crystal & symmetry & theory & remark & result \\
\hline
C$_{25}$H$_{32}$N$_{2}$O$_{7}$ & P1 & r²SCAN+rVV10 & - & nearest neighbours (C–H) 1.08 Å; nearest neighbours (C–O) 1.21 Å; nearest neighbours (C–N) 1.28 Å; nearest neighbours (C–C) 1.39 Å; nearest neighbours (O–N) 1.41 Å \\
Co$_{2}$C & Pnnm & r2SCAN & - & interband ε2 (3 eV) 18; interband ε2 (5 eV) 8.3 \\
AuInAs$_{2}$ & P2/m & r2SCAN & - & quadrupole coupling size (As) 51.2 MHz; highest NQR line (As) 25.7 MHz \\
InGaVF$_{6}$ & P312 & r²SCAN+U & - & mean Bader basin volume (In) 31.0 Å³; mean Bader basin volume (Ga) 6.6 Å³; mean Bader basin volume (V) 11.0 Å³; mean Bader basin volume (F) 15.6 Å³ \\
TaNiP & Pnma & r2SCAN & - & plasma frequency 2.25 eV; rms Fermi velocity 4.43 ×10⁵ m/s; resistivity times mean free path 44.6 ×10⁻¹⁶ Ω m²; lowest plasma frequency 2.16 eV; highest plasma frequency 2.32 eV; resistivity times mean free path along best axis 43.2 ×10⁻¹⁶ Ω m² \\
Al$_{7}$C$_{3}$N$_{3}$ & P6$_{3}$mc & r2SCAN & - & elastic constant (C11) 338 GPa; elastic constant (C12) 136 GPa; elastic constant (C13) 66.7 GPa; elastic constant (C33) 411 GPa; elastic constant (C44) 105 GPa \\
Ba$_{2}$FeAs$_{2}$O$_{6}$ & C2/m & HSE06 & - & calculated least direct gap 3.12 eV \\
Y$_{2}$Mg$_{7}$ & R-3m & r2SCAN & metallic, and in good metals electrons carry most of the heat & bulk over shear modulus 1.53; longitudinal sound speed 5.59 km/s; transverse sound speed 3.30 km/s; mean sound speed 3.66 km/s; Debye temperature 371 K; minimum lattice thermal conductivity 0.79 W/(m K) \\
Mg$_{2}$Pd$_{4}$Au$_{3}$ & C2/m & r2SCAN & - & volume 16.1 Å³ per atom \\
Ti$_{3}$Nb$_{2}$Ir & Cmmm & r2SCAN & - & interband ε2 (0.5 eV) 115; interband ε2 (0.75 eV) 62; interband ε2 (1 eV) 41; interband ε2 (1.25 eV) 32; interband ε2 (1.5 eV) 27; interband ε2 (2 eV) 28 \\
AgZrCl$_{6}$ & C2/m & r²SCAN+rVV10 & - & formation energy -1.54 eV per atom \\
RbBrF$_{2}$ & R-3m & r2SCAN & - & electron density of states mass 1.3 m_e; effective density of conduction states at 300 K 3.6e+19 per cm³; distance to the next conduction band 2.83 eV; hole mass 5.8 m_e; hole density of states mass 8.2 m_e; effective density of valence states at 300 K 5.9e+20 per cm³ \\